DFT results

DFT-r2SCAN gives K2W(O2)4 [R-3c] a minimum O–O interatomic distance of 1.48 Å, a nearest-neighbour W–O distance of 1.96 Å and a nearest-neighbour K–O distance of 2.71 Å. r2SCAN+rVV10 gives CsHBrF [Pm, #6] a conduction-band effective mass of 0.39 m₀.